Computed values

We ran PBEsol on GeSiN2O (Cc) (+1% uniaxial strain along [010]) and found that its strain-induced change in total energy is 0.554 meV atom⁻¹ and its uniaxial normal stress (compression negative) is 1.641 GPa.